Computed values

crystal	functional	B-H distance (new bond in the first product) [Å]	B-H Mayer bond order (new bond in the first product)	Hirshfeld charge on the B in the first product [e]	Si-Br distance (new bond in the second product) [Å]	Si-Br Mayer bond order (new bond in the second product)	Hirshfeld charge on the Si in the second product [e]
gas-phase ligand exchange between BBr3 and SiH(CH3)3 to form BHBr2 and SiBr(CH3)3	ωB97X-D3(BJ)	1.19	0.99	0.12	2.24	1.06	0.37